formula	system	method	remark	result
clean Ru(0001)	surface Ru atom (bonded to 9 Ru, and to 2 C of the adsorbate; 0.2 Å above the adsorbate-free surface's top heavy atom) beside intact adsorbed tricarbonyl(1,3-cyclohexadiene)ruthenium, adsorbed at a surface density of 0.99 × 10¹⁴ per cm²	RPBE ΔSCF on r2SCAN+rVV10 geometries	its lab check passed, but had no case like this; at best metastable, as a reacted form is lower	BE(Ru 3d5/2) relative to the Fermi edge with single-line experimental calibration 279.78 eV; Ru 3d5/2 binding energy shift relative to the substrate peak -0.22 eV
clean RuAl(110) surface	surface Ru atom (bonded to 6 Al and 4 Ru, and to Si and Cl of the adsorbate; 0.2 Å above the adsorbate-free surface's top heavy atom; one of 2 alike) beside reacted Si2Cl6 (split into Cl3Si2 (on Ru) and 3 × Cl (on Al and Ru)), adsorbed at a surface density of 1.00 × 10¹⁴ per cm²	PBEsol ΔSCF on r2SCAN+rVV10 geometries	its lab check passed, but had no case like this; its calibration, in a metal, may not carry over; other products may be lower	BE(Ru 3d5/2) relative to the Fermi edge with single-line experimental calibration 279.03 eV